Compound	Space group	System	Functional	Result
SrNiO3 (strontium nickelate)	Pnma	-	a learned potential, on slabs that it relaxed and DFT didn't	mean surface energy γ of the equilibrium morphology (slabs relaxed by ML force field, not by DFT) 1.08 J/m^2; Wulff area fraction of the main facet family from slabs relaxed with a machine-learning potential but not with DFT 45 %; Wulff shape flatness (MLIP-relaxed slabs, no DFT relaxation) 1.07; elongation of the Wulff polyhedron based on surface slabs relaxed by a machine-learned force field instead of DFT 2.11; Wulff particle sphericity Ψ (surface slabs relaxed by a machine-learning force field, not DFT) 0.86
Zr3Se	P42/n	-	a learned potential, on slabs that it relaxed and DFT didn't	mean surface energy γ of the equilibrium morphology (slabs relaxed by ML force field, not by DFT) 1.75 J/m^2; Wulff area fraction of the main facet family from slabs relaxed with a machine-learning potential but not with DFT 17 %; Wulff shape flatness (MLIP-relaxed slabs, no DFT relaxation) 1.01; elongation of the Wulff polyhedron based on surface slabs relaxed by a machine-learned force field instead of DFT 1; Wulff particle sphericity Ψ (surface slabs relaxed by a machine-learning force field, not DFT) 0.98
HgSe	Pm	-	a learned potential, on slabs that it relaxed and DFT didn't	mean surface energy γ of the equilibrium morphology (slabs relaxed by ML force field, not by DFT) 0.20 J/m^2; Wulff area fraction of the main facet family from slabs relaxed with a machine-learning potential but not with DFT 55 %; Wulff shape flatness (MLIP-relaxed slabs, no DFT relaxation) 2.34; elongation of the Wulff polyhedron based on surface slabs relaxed by a machine-learned force field instead of DFT 1.17; Wulff particle sphericity Ψ (surface slabs relaxed by a machine-learning force field, not DFT) 0.78
KBa2HfTaO7	P4/mmm	-	a learned potential, on slabs that it relaxed and DFT didn't	mean surface energy γ of the equilibrium morphology (slabs relaxed by ML force field, not by DFT) 0.76 J/m^2; Wulff area fraction of the main facet family from slabs relaxed with a machine-learning potential but not with DFT 56 %; Wulff shape flatness (MLIP-relaxed slabs, no DFT relaxation) 2.53; elongation of the Wulff polyhedron based on surface slabs relaxed by a machine-learned force field instead of DFT 1; Wulff particle sphericity Ψ (surface slabs relaxed by a machine-learning force field, not DFT) 0.77
LiHg2AlO4	P2/c	-	a learned potential, on slabs that it relaxed and DFT didn't	mean surface energy γ of the equilibrium morphology (slabs relaxed by ML force field, not by DFT) 0.87 J/m^2; Wulff area fraction of the main facet family from slabs relaxed with a machine-learning potential but not with DFT 21 %; Wulff shape flatness (MLIP-relaxed slabs, no DFT relaxation) 1.26; elongation of the Wulff polyhedron based on surface slabs relaxed by a machine-learned force field instead of DFT 1.37; Wulff particle sphericity Ψ (surface slabs relaxed by a machine-learning force field, not DFT) 0.91
α-gadolinium(III) sulfide	-	-	a learned potential, on slabs that it relaxed and DFT didn't	mean surface energy γ of the equilibrium morphology (slabs relaxed by ML force field, not by DFT) 0.92 J/m^2; Wulff area fraction of the main facet family from slabs relaxed with a machine-learning potential but not with DFT 32 %; Wulff shape flatness (MLIP-relaxed slabs, no DFT relaxation) 1.26; elongation of the Wulff polyhedron based on surface slabs relaxed by a machine-learned force field instead of DFT 1.27; Wulff particle sphericity Ψ (surface slabs relaxed by a machine-learning force field, not DFT) 0.92
Ba3Ni2PtO9	P63/mmc	face: (2 1 6)	a learned potential, on slabs that it relaxed and DFT didn't	mean surface energy γ of the equilibrium morphology (slabs relaxed by ML force field, not by DFT) 0.98 J/m^2; Wulff area fraction of the main facet family from slabs relaxed with a machine-learning potential but not with DFT 72 %; Wulff shape flatness (MLIP-relaxed slabs, no DFT relaxation) 1; elongation of the Wulff polyhedron based on surface slabs relaxed by a machine-learned force field instead of DFT 2.39; Wulff particle sphericity Ψ (surface slabs relaxed by a machine-learning force field, not DFT) 0.85; A({216})/A_total in the Wulff construction (slabs relaxed by MLIP only, not DFT) 7 %
B2O3	R-3c	-	a learned potential, on slabs that it relaxed and DFT didn't	mean surface energy γ of the equilibrium morphology (slabs relaxed by ML force field, not by DFT) 0.25 J/m^2; Wulff area fraction of the main facet family from slabs relaxed with a machine-learning potential but not with DFT 64 %; Wulff shape flatness (MLIP-relaxed slabs, no DFT relaxation) 3.58; elongation of the Wulff polyhedron based on surface slabs relaxed by a machine-learned force field instead of DFT 1; Wulff particle sphericity Ψ (surface slabs relaxed by a machine-learning force field, not DFT) 0.69
KSc3Zr2N6	P-3m1	face: (0 1 4)	a learned potential, on slabs that it relaxed and DFT didn't	mean surface energy γ of the equilibrium morphology (slabs relaxed by ML force field, not by DFT) 1.27 J/m^2; Wulff area fraction of the main facet family from slabs relaxed with a machine-learning potential but not with DFT 71 %; Wulff shape flatness (MLIP-relaxed slabs, no DFT relaxation) 1.63; elongation of the Wulff polyhedron based on surface slabs relaxed by a machine-learned force field instead of DFT 1; Wulff particle sphericity Ψ (surface slabs relaxed by a machine-learning force field, not DFT) 0.81; A({014})/A_total in the Wulff construction (slabs relaxed by MLIP only, not DFT) 71 %
Sn6Nb5Se16	C2	-	a learned potential, on slabs that it relaxed and DFT didn't	mean surface energy γ of the equilibrium morphology (slabs relaxed by ML force field, not by DFT) 0.51 J/m^2; Wulff area fraction of the main facet family from slabs relaxed with a machine-learning potential but not with DFT 51 %; Wulff shape flatness (MLIP-relaxed slabs, no DFT relaxation) 2.45; elongation of the Wulff polyhedron based on surface slabs relaxed by a machine-learned force field instead of DFT 1.12; Wulff particle sphericity Ψ (surface slabs relaxed by a machine-learning force field, not DFT) 0.81
Cu2Ge2Se3	I213	-	a learned potential, on slabs that it relaxed and DFT didn't	mean surface energy γ of the equilibrium morphology (slabs relaxed by ML force field, not by DFT) 0.47 J/m^2; Wulff area fraction of the main facet family from slabs relaxed with a machine-learning potential but not with DFT 40 %; Wulff shape flatness (MLIP-relaxed slabs, no DFT relaxation) 1; elongation of the Wulff polyhedron based on surface slabs relaxed by a machine-learned force field instead of DFT 1; Wulff particle sphericity Ψ (surface slabs relaxed by a machine-learning force field, not DFT) 0.96
Ba2LaIn4B4N4	P-6m2	-	a learned potential, on slabs that it relaxed and DFT didn't	mean surface energy γ of the equilibrium morphology (slabs relaxed by ML force field, not by DFT) 0.27 J/m^2; Wulff area fraction of the main facet family from slabs relaxed with a machine-learning potential but not with DFT 83 %; Wulff shape flatness (MLIP-relaxed slabs, no DFT relaxation) 9.53; elongation of the Wulff polyhedron based on surface slabs relaxed by a machine-learned force field instead of DFT 1; Wulff particle sphericity Ψ (surface slabs relaxed by a machine-learning force field, not DFT) 0.46
MgSi20As24	C2/m	-	a learned potential, on slabs that it relaxed and DFT didn't	mean surface energy γ of the equilibrium morphology (slabs relaxed by ML force field, not by DFT) 0.40 J/m^2; Wulff area fraction of the main facet family from slabs relaxed with a machine-learning potential but not with DFT 51 %; Wulff shape flatness (MLIP-relaxed slabs, no DFT relaxation) 2.96; elongation of the Wulff polyhedron based on surface slabs relaxed by a machine-learned force field instead of DFT 1.76; Wulff particle sphericity Ψ (surface slabs relaxed by a machine-learning force field, not DFT) 0.65
Ti5AlPb2	P4/mmm	face: (0 0 1)	a learned potential, on slabs that it relaxed and DFT didn't	mean surface energy γ of the equilibrium morphology (slabs relaxed by ML force field, not by DFT) 1.30 J/m^2; Wulff area fraction of the main facet family from slabs relaxed with a machine-learning potential but not with DFT 37 %; Wulff shape flatness (MLIP-relaxed slabs, no DFT relaxation) 1.04; elongation of the Wulff polyhedron based on surface slabs relaxed by a machine-learned force field instead of DFT 1; Wulff particle sphericity Ψ (surface slabs relaxed by a machine-learning force field, not DFT) 0.95; A({001})/A_total in the Wulff construction (slabs relaxed by MLIP only, not DFT) 16 %
Ga2WN4	Fd-3m	-	a learned potential, on slabs that it relaxed and DFT didn't	mean surface energy γ of the equilibrium morphology (slabs relaxed by ML force field, not by DFT) 1.40 J/m^2; Wulff area fraction of the main facet family from slabs relaxed with a machine-learning potential but not with DFT 68 %; Wulff shape flatness (MLIP-relaxed slabs, no DFT relaxation) 1; elongation of the Wulff polyhedron based on surface slabs relaxed by a machine-learned force field instead of DFT 1; Wulff particle sphericity Ψ (surface slabs relaxed by a machine-learning force field, not DFT) 0.94
Zr4O	P6_3/mmc	face: (0 0 1)	a learned potential, on slabs that it relaxed and DFT didn't	mean surface energy γ of the equilibrium morphology (slabs relaxed by ML force field, not by DFT) 1.97 J/m^2; Wulff area fraction of the main facet family from slabs relaxed with a machine-learning potential but not with DFT 60 %; Wulff shape flatness (MLIP-relaxed slabs, no DFT relaxation) 1; elongation of the Wulff polyhedron based on surface slabs relaxed by a machine-learned force field instead of DFT 1.01; Wulff particle sphericity Ψ (surface slabs relaxed by a machine-learning force field, not DFT) 0.96; A({001})/A_total in the Wulff construction (slabs relaxed by MLIP only, not DFT) 10 %